Calculated properties

Formula & System & Theory & Remark & ΔE$_{TS}$ vs. neutral site + HCl(g) [eV] \\
\hline
regular Si-O bond near the interface of SiO$_{2}$ on Si$_{0.75}$Ge$_{0.25}$(001) strained to Si & 0.8 Å into the amorphous SiO2 from interface 1, total charge 0, reaction: among the atoms of Si-O + HCl, a step that breaks Cl-H and forms Si-Cl and O-H & HISS & one path at one site in one model; a more direct path may be much lower; not checked against measurements & 2.14 \\